Simulation summary

We ran HSE06 on r²SCAN+rVV10 geometries on a free-standing (111) film of 2 cation layers cut from polar orthorhombic (Pca21) Hf0.5Zr0.5O2 (polar axis c, Hf and Zr in alternate planes, with 4 × (O replaced by 2 F) on each face per 45 Å² cell) (remark: not checked against measurements) and found that its ΔE_bulk of the parent phase relative to the m-phase (P21/c) is 66.5 meV per cation.
When a free-standing (110) slab of cubic (Fm-3m) HfO2 with 8 cation layers (clean surface) is calculated with one-shot HSE06 on r²SCAN+rVV10 orbitals and geometries (remark: not checked against measurements), the ΔE_bulk of the parent phase relative to the m-phase (P21/c) is 238.1 meV per cation.
We ran PBEsol on r²SCAN+rVV10 geometries on a free-standing (110) slab of cubic (Fm-3m) ZrO2 with 8 cation layers (H2O coverage of 2 per 36 Å² on each side) (remark: not checked against measurements) and found that its ΔE_bulk of the parent phase relative to the m-phase (P21/c) is 143.3 meV per cation.